Simulation summary

Q: What does r2SCAN meta-GGA give for a Ga atom (bonded to 4 O; 2.46 Å from the defect) at an O vacancy (charge +2; the missing O was bonded to 2 In and 1 Ga; nearest metals In at 2.2 Å, Ga at 2.5 Å, In at 2.5 Å, Zn at 3.4 Å and In at 3.9 Å) in non-crystalline In–Ga–Zn oxide with [In]:[Ga]:[Zn] = 1:1:2 (remark: such values missed their lab check; a learned potential made the glass; includes a lasting rearrangement of the glass)?
A: The ⁷¹Ga quadrupole coupling constant (C_Q) is -21.7 MHz and the asymmetry parameter of the nuclear quadrupole interaction is 0.78.

Q: What does harmonic transition-state theory on r²SCAN+rVV10//rev-vdW-DF2 give for the surface reaction SiN(CH3)2* → N(CH3)2* + Si* on the Ni-terminated δ-Ni2Si(100) surface (axes b < a < c) (remark: the same calculation in rev-vdW-DF2 missed its lab check on barriers)?
A: The decadic logarithm of the forward rate coefficient in s⁻¹ at 200 °C is 2.7, the decadic logarithm of the forward rate coefficient in s⁻¹ at 300 °C is 4.3 and the decadic logarithm of the forward rate coefficient in s⁻¹ at 400 °C is 5.5.

Task: estimate the r²SCAN+rVV10 result for tetragonal (P42/nmc) HfO2 with La on 3.12% of the cation sites and F on 1.56% of the anion sites (stress-free, one quasi-random Hf31LaO63F cell).
Answer: effective coordination of F atoms 2.7 and average bond length of F 2.203 Å

Q: What does r²SCAN+rVV10//rev-vdW-DF2 give for adsorbed CH3 on the Ru/Si-terminated (110) surface of CsCl-type RuSi (remark: the same calculation in rev-vdW-DF2 missed its lab check on binding energies)?
A: The adsorption free energy in the harmonic approximation at 200 °C and 10 Pa is -0.50 eV, the adsorption free energy in the harmonic approximation at 300 °C and 10 Pa is -0.27 eV and the adsorption free energy in the harmonic approximation at 400 °C and 10 Pa is -0.05 eV.

Q: What does ωB97X-D3(BJ) give for gaseous GeCl3(NC4H8) (name: trichloro(pyrrolidino)germane)?
A: The minimum center–ligand bond length r(Ge–Cl) is 2.118 Å, the longest Ge–Cl distance from the central atom to a ligand is 2.137 Å, the germanium–nitrogen distance is 1.793 Å, the narrowest Cl–Ge–Cl angle is 107 degrees, the widest Cl–Ge–Cl angle is 110 degrees and the Cl-Ge-N bond angle (min.) is 110 degrees.

Task: estimate the LAK on r²SCAN geometries result for an O atom (bonded to 3 In and 1 Ga; 2.73 Å from the defect) at interstitial H (charge +1; as a hydroxyl; nearest metals In at 2.6 Å, In at 2.6 Å, Zn at 2.8 Å, Ga at 3.0 Å and Ga at 3.0 Å) in low-density non-crystalline InGaZnO4 (mass density 5.53 g/cm³) (remark: such values missed their lab check; a learned potential made the glass).
Answer: ¹⁷O NMR quadrupolar coupling parameter C_Q -2.41 MHz

Q: What does rev-vdW-DF2//r²SCAN+rVV10 give for the reaction [C2F3O2]* + Mo(CO)6 → [C2F3O2]Mo(CO)5* + CO at a full inhibitor layer of CF3COOH (bound by CF3COOH + OH* → C2O2F3* + H2O; 3.4 per nm²) on amorphous SiO2 with 4.1 OH per nm² (1.45 nm² cell) (remark: not checked against measurements; an unconfirmed saddle; one patch of a glass that a learned potential made; the slab has a lower form)?
A: The transition-state level, with the zero of energy at the separated reactants is 1.01 eV and the barrier height measured from the adsorbed state is 1.46 eV.

Q: What does r²SCAN with semicore states give for a Zn atom (bonded to 4 O at 1.89 to 2.02 Å) in non-crystalline In–Ga–Zn oxide with [In]:[Ga]:[Zn] = 3:2:1 (melt-quench model no. 2, without defects) (remark: such values missed their lab check; a learned potential made the glass; the sign means little, as η is near 1)?
A: The ⁶⁷Zn quadrupole coupling constant (C_Q) is 17.7 MHz.